Simulation summary

With r2SCAN+rVV10, we obtain for fluorinated anatase TiO2(101) with 5.2 terminal and 5.2 bridging F per nm², after replacement of 1.7 O per nm² by 2 F each (surface unit cell of 1.16 nm²) (remark: a rebuilt layer, which a real surface needn't reach) an avg. Bader partial charge, added F on 2 Ti of -0.70 e and a mean F-Ti bond length for added fluorine bonded to 2 Ti of 1.977 Å. Calculations on the reaction Ir(MeCp)(cod)* → Ir(cyclo[CCH2CH2CHCHCH2CH2CH])(MeCp)* + H* on Ir(211) precovered with 5.5 H per nm² (1.82 nm² cell, cod: 1,5-cyclooctadiene) with r2SCAN+rVV10//rev-vdW-DF2 (remark: the same calculation in rev-vdW-DF2 missed its lab check on clean surfaces' barriers; an adsorbate's ring lies on the surface, and has nearly left its metal; the barrier may be far too high, as the path may not begin at the reactant's lowest pose) yield a forward barrier Ea,fwd, referenced to the adsorbed reactant of 0.51 eV. With rev-vdW-DF2//r2SCAN+rVV10, we obtain for the reaction GaEt3 → GaEt2* + Et* (dissociative adsorption) on bare α-Al2O3(0001) (1.37 nm² surface cell) (remark: not checked against measurements) a reactant Ead (negative for exothermic adsorption) of -1.85 eV, a relative energy of the product (non-interacting reactants taken as zero) of -2.15 eV and a ΔE from isolated reactants to the product in its lowest-energy configuration found of -2.32 eV. With rev-vdW-DF2, we obtain for SiH2Cl adsorbed on silicon-terminated IrSi(011) (lattice axes b < a < c) with a precoverage of 8.9 Cl per nm² (1.57 nm² surface supercell) (remark: this method missed its lab check on clean surfaces; the layer rearranges into a higher form than its reference, and a lower one may exist) a ΔEf (vs. SiH4(g), HCl(g), H2(g)) of -1.60 eV and a ΔΔE_ads vs. clean surface (positive = weaker binding) of 0.83 eV. With HSE06, we obtain for a single oxygen vacancy near the interface between (100)-oriented orthorhombic HfO2 and the amorphous SiO2 beneath it (in orthorhombic HfO2, 0.3 Å from interface 2, at a mixed 2Hf/1Si coordinated site) (remark: one site in one model) a total spin magnetic moment (q = +1) of 1 μ_B, a minimum cross-vacancy Si-Hf distance, q = +1 of 3.24 Å and a maximum Hirshfeld spin moment on a single atom (Si), charge state +1 of 0.48 μ_B. With PBEsol, we obtain for polar orthorhombic (Pca21) Hf0.75Zr0.25O2 with Y on 12.5% of the cation sites and compensating vacancies on 3.12% of the O sites (stress-free, one quasi-random Hf21Zr7Y4O62 cell) (remark: not checked against measurements) a Hill-averaged bulk modulus of 203 GPa and a polycrystalline shear modulus in the Hill approximation of 87 GPa. Calculations on Si on La's site next to interstitial O in hexagonal La2O3 (P-3m1) (charge 0, spin 1/2, about C1 symmetry, nucleus: O with 1 Si at 1.66 Å and 3 La at 2.63 to 2.79 Å, 4.63 Å from the atom with the most spin) with HSE06 (remark: this charge is never the stable one) yield a ¹⁷O HFC principal value Aii (lowest in magnitude) of 0.36 MHz, a ¹⁷O A-tensor eigenvalue of intermediate magnitude of 0.45 MHz, a ¹⁷O principal hyperfine coupling constant (largest in magnitude) of -9.09 MHz and an A_iso^core(¹⁷O) of 2.58 MHz. Calculations on SiH3SiHSiH3 adsorbed on Si-terminated Mo3Si(110) precovered with 3.7 PF3 per nm² (1.35 nm² cell) with r2SCAN+rVV10//rev-vdW-DF2 (remark: the same calculation in rev-vdW-DF2 missed its lab check on clean surfaces; the layer rearranges into a higher form than its reference, and a lower one may exist) yield a formation energy relative to SiH4(g) and H2(g) of -1.23 eV. Calculations on the etch step (*Ge)SiH2(OH) + H2O(g) → *GeH + SiH2(OH)2(g) (H2O breaking the last Si-Ge back bond) on hydrogen-terminated germanium (111) with one Ge-H bond per top-layer atom (1.25 nm² supercell) with r2SCAN+rVV10 (remark: not checked against measurements) yield an initial-state adsorption energy Ead (negative for binding) of -0.39 eV, a ΣE(isolated products) − ΣE(isolated reactants) of -0.66 eV, a ΔE (separated reactants → adsorbed products) of -0.91 eV and an E_des of the gaseous product of 0.25 eV. With LAK on r2SCAN geometries, we obtain for heavily doped InSb (F-43m) with 3.12% substitution of In by Mg ([Mg] = 4.5×10²⁰ cm⁻³) (periodic dopant array, charge state q = 0, cell fixed to the undoped r2SCAN+rVV10 lattice, no SOC) (remark: the same calculation in HSE06 missed its lab check) a rigid-band blue shift of the absorption edge of the undoped host at the same hole density of 0.399 eV, an optical mass m_opt of the pristine host in the rigid-band approximation (RBA) at equivalent hole doping of 0.380 mₑ and an unscreened plasmon energy of the undoped host at matched hole density in the rigid-band approximation (RBA) of 1.28 eV. Calculations on Zn on Ga's site next to interstitial Be in wurtzite GaN (P63mc) (charge +1, Cs symmetry, local vibrational mode: the 3rd highest of 7, in a phonon gap) with HSE06 at r2SCAN's lattice (remark: its lab check passed, but had no case like this) yield a harm. freq. of 516 cm⁻¹. Calculations on Fe/Pd(111) (single adatom, B step, triangular microfacet) with transition-state theory on PBEsol (remark: the same calculation in r2SCAN+rVV10 missed its lab check on barriers; the adatom is metastable, as it's lower once it enters or rearranges the surface; the prefactor is assumed, and may be tenfold off; only a scale, as the barrier is under 3 kT) yield a step-edge exchange rate per path for adatom descent at 250 °C of 2.9e+11 s⁻¹ and a step-edge exchange rate per path for adatom descent at 400 °C of 4.9e+11 s⁻¹.